compound & symmetry & system & theory & remark & CBM effective mass [m_0] \\
\hline
Al4P3As & Amm2 & - & AM05 & - & 0.30 \\
Ag4TiSe4 & I-42m & - & GGA-PBEsol & - & 0.58 \\
Ge2 S1 Se2 Sn2 Te1 & Pm, no. 6 & superlattice period 3 + 3 & MS2 & doubtful: the gap is so narrow that the bands may be inverted & 0.26 \\
tetragonal PbTiO$_{3}$ & P4mm, #99 & - & GGA-PBE & doubtful & 1.04 \\
LuYO$_{3}$ & P3m1, #156 & - & GGA-PBE & - & 0.46 \\
HfZrO4 & Pc & - & r²SCAN & - & 1.65 \\
CsRbSn$_{2}$Br$_{6}$ & P4/mmm, #123 & superlattice with 2/2 periodicity & PBE+D3(BJ) & - & 0.11 \\
BaSrZrSnO$_{6}$ & Pmm2, #25 & superlattice with 2/2 periodicity & GGA-PBE & - & 0.40 \\
AgNbO3 & R-3c & - & r²SCAN & - & 0.45 \\
In2GaAlSb2As2 & Pmm2 & 2 + 2 superlattice & r²SCAN & - & 0.03 \\
Hf$_{2}$GeSiO$_{8}$ & Cmmm, #65 & - & GGA-PBEsol & - & 0.41 \\
HgZnS$_{2}$ & P6$_{3}$mc, #186 & - & GGA-PBEsol & - & 0.06 \\
CuAu-ordered Ga2PAs & P-4m2 & - & PBEsol+D3(BJ) & doubtful & 0.09 \\
HfZrSn$_{2}$O$_{8}$ & P$\bar{1}$, #2 & superlattice with 1/1 periodicity & r²SCAN & - & 0.43 \\
Pb$_{2}$Cd$_{2}$Se$_{2}$TeS & Pc, #7 & superlattice with 2/2 periodicity & r²SCAN & - & 0.21 \\
CaCl2-type CaBr$_{2}$ & Pnnm, #58 & - & GGA-PBEsol & - & 0.78 \\
Al$_{2}$AsP & P3m1, #156 & superlattice with 1/1 periodicity & GGA-PBEsol & - & 0.32 \\
CaSnF$_{2}$I$_{2}$ & P4mm, #99 & - & SCAN & - & 0.43 \\
LaYO3 & P-3m1 & 2 + 2 superlattice & GGA-PBEsol & - & 1.54 \\
HgZnSSe & P3m1, #156 & - & r²SCAN & - & 0.07 \\
WTeO$_{6}$ & R$\bar{3}$, #148 & superlattice with 1/1 periodicity & GGA-PBEsol & - & 0.65 \\
Sc$_{2}$TaNbO$_{8}$ & Cmmm, #65 & superlattice with 1/1 periodicity & mBJ & - & 1.17 \\
AlInB$_{2}$N$_{4}$ & P3m1, #156 & superlattice with 1/1 periodicity & RPBE & - & 0.45 \\
rock-salt NaCl & Fm$\bar{3}$m, #225 & - & GGA-PBEsol & - & 0.39 \\
SnSiO$_{4}$ & Pmn2$_{1}$, #31 & - & GGA-PBEsol & - & 0.30 \\
InAlAs$_{2}$ & Pmc2$_{1}$, #26 & - & GGA-PBEsol & - & 0.06 \\
BaSrCuO$_{2}$Br & R$\bar{3}$m, #166 & superlattice with 2/2 periodicity & PBE+D3(BJ) & - & 1.01 \\
Al$_{3}$Ga$_{3}$P$_{4}$As$_{2}$ & Cm, #8 & superlattice with 2/2 periodicity & GGA-PBEsol & - & 0.33 \\
marcasite-type OsP$_{2}$ & Pnnm, #58 & - & r²SCAN & - & 0.71 \\
GaAlN$_{2}$ & Pmc2$_{1}$, #26 & - & GGA-PBE & - & 0.25 \\
Sb$_{2}$SSeI$_{2}$ & Pmn2$_{1}$, #31 & - & optB88-vdW & - & 0.31 \\
CsLu2CAs & P4mm & - & GGA-PBEsol & - & 1.90 \\